Calculated properties

Within r2SCAN, chlorine trapped by the oxygen vacancy in iridium oxide (P4_2/mnm) (remark: not checked against measurements) is found to have a log10 of the vacancy concentration per host atom required to trap 50% of the Cl at 100 °C of -89.9, a log10 of the vacancy concentration per host atom required to trap 50% of the Cl at 400 °C of -49.6 and a log10 of the vacancy concentration per host atom required to trap 50% of the Cl at 800 °C of -30.9. Within optB88-vdW//rev-vdW-DF2, an adlayer of atomic C on Al/Cu-terminated η2-CuAl(001) (axes b < c < a) (lateral cell area: 1.23 nm²) (remark: not checked against measurements; the surface itself rearranges) is found to have an integral formation energy per adsorbate at 8.1 nm⁻², CH4(g)/H2(g) references of 2.17 eV and an integral formation energy per adsorbate at 10.6 nm⁻², CH4(g)/H2(g) references of 2.49 eV. Within ωB97X-D3(BJ), the addition channel of the gas-phase WO2Cl2 + HF reaction leading to WO(OH)Cl2F is found to have a Hirshfeld (stockholder) charge of tungsten in the product of 0.81 e. HF-mediated Si–N bond cleavage in the Si(OH)3-NH2 cluster model of SiN_x in water (1 further explicit water, etchant at 1 mol/L, associative path) was studied in LC-ωPBE-D3(BJ)/SMD//B3LYP-D4 (remark: this method missed its lab check), where its relative Gibbs energy of the pre-reactive complex (25 °C, separated reactants as zero) equals 8.3 kJ mol⁻¹, its Gibbs free energy of the first transition state (Si-F bond formation) relative to the separated reactants at 25 °C equals 30.5 kJ mol⁻¹, its free energy of the adduct intermediate relative to the isolated reactants at 25 °C equals -51.6 kJ mol⁻¹, its ΔG(isolated reactants → transition state 2) for cleavage of the Si–N bond at 25 °C equals -27.3 kJ mol⁻¹ and its ΔG of the product complex vs. separated reactants (25 °C) equals -47.2 kJ mol⁻¹.